{"compound": "α-AgMgSb", "method": "r2SCAN", "volumetric mass density [g/cc]": 6.27, "energy above the convex hull of competing phases [meV per atom]": 23, "cohesive energy (E_coh) [eV atom⁻¹]": 2.64}
{"compound": "tetragonal Hg2PoS", "space_group": "I-42d, #122", "method": "r²SCAN+rVV10", "volumetric mass density [g/cc]": 8.54, "energy above the convex hull of competing phases [meV per atom]": 55, "cohesive energy (E_coh) [eV atom⁻¹]": 1.84, "N(EF) [per eV per atom]": 0.01}
{"compound": "rhombohedral C6Ca", "method": "r2SCAN", "volumetric mass density [g/cc]": 2.58, "energy above the convex hull of competing phases [meV per atom]": 35, "cohesive energy (E_coh) [eV atom⁻¹]": 6.89, "N(EF) [per eV per atom]": 0.20}
{"compound": "orthorhombic B3CaHO6", "space_group": "Pna2_1, #33", "expt.": "B3CaHO6 (fabianite, P21/c): density 2.788 g/cm³ (X-ray density, X-ray diffraction)", "method": "r2SCAN", "volumetric mass density [g/cc]": 2.74, "energy above the convex hull of competing phases [meV per atom]": -1, "cohesive energy (E_coh) [eV atom⁻¹]": 6.26}
{"compound": "orthorhombic Ag2Ru3STe6", "space_group": "Pmn2_1, #31", "method": "r²SCAN+rVV10", "volumetric mass density [g/cc]": 8.25, "energy above the convex hull of competing phases [meV per atom]": 110, "cohesive energy (E_coh) [eV atom⁻¹]": 3.97, "N(EF) [per eV per atom]": 0.05}
{"compound": "cubic Fe3Na6O16P4", "space_group": "I-43d, #220", "method": "r²SCAN+U", "volumetric mass density [g/cc]": 2.88, "energy above the convex hull of competing phases [meV per atom]": 24}
{"compound": "monoclinic Mo2O11P2", "space_group": "Cm, #8", "method": "r²SCAN+U", "volumetric mass density [g/cc]": 3.54, "energy above the convex hull of competing phases [meV per atom]": 32}
{"compound": "Ag2MgSnS4", "space_group": "I-4", "method": "r²SCAN+rVV10", "volumetric mass density [g/cc]": 4.29, "energy above the convex hull of competing phases [meV per atom]": 28, "cohesive energy (E_coh) [eV atom⁻¹]": 3.64}
{"compound": "monoclinic FeS4V2", "space_group": "C2/m, #12", "method": "r2SCAN", "volumetric mass density [g/cc]": 4.08, "energy above the convex hull of competing phases [meV per atom]": 27, "cohesive energy (E_coh) [eV atom⁻¹]": 4.70, "N(EF) [per eV per atom]": 0.11}
{"compound": "trigonal Ta2Zr", "space_group": "P-3m1, #164", "method": "r²SCAN+D4", "volumetric mass density [g/cc]": 12.92, "energy above the convex hull of competing phases [meV per atom]": 139, "N(EF) [per eV per atom]": 1.43}
{"compound": "rhombohedral Au2BiIn4", "space_group": "R-3m, #166", "method": "r2SCAN", "volumetric mass density [g/cc]": 9.78, "energy above the convex hull of competing phases [meV per atom]": 72, "cohesive energy (E_coh) [eV atom⁻¹]": 2.87, "N(EF) [per eV per atom]": 0.39}
{"compound": "ScAl9N10", "space_group": "P3m1", "method": "r2SCAN", "volumetric mass density [g/cc]": 3.35, "energy above the convex hull of competing phases [meV per atom]": 56, "cohesive energy (E_coh) [eV atom⁻¹]": 5.84}